- 4H-SiC [P63mc], interstitial Ti, 4H polytype, charge 0, spin 1, about Cs symmetry, nucleus: Ti with 6 C at 2.13 to 2.36 Å and 6 Si at 2.20 to 2.46 Å, part of the defect and with the most spin: hybrid DFT (HSE06) (remark: transition-metal guests' couplings missed their lab check; the ground state is unsure; much of the isotropic part may be the PAW potential's error; the orbital term is left out, and may be large) ⁴⁷Ti hyperfine matrix eigenvalue with the smallest absolute value 12.6 MHz, ⁴⁷Ti hyperfine matrix eigenvalue with the second-largest absolute value 19.6 MHz, largest-magnitude principal value of the ⁴⁷Ti hyperfine tensor 23.0 MHz, core spin-polarisation contribution to the ⁴⁷Ti Fermi contact term 26.4 MHz